Simulation summary

According to r2SCAN, interstitial H in amorphous InGaZnO4 (charge -1, as a hydroxyl whose O is bonded to Ga at 2.15 Å, In at 2.30 Å, In at 2.40 Å, with the next O 2.18 Å from H) (remark: a learned potential made the glass; this method's wavenumbers just missed their lab check) has an ω(O-H), harmonic stretch of 3628 cm-1, an O–H bond length of 0.973 angstrom and a Bader charge of the hydrogen atom of 0.58 e.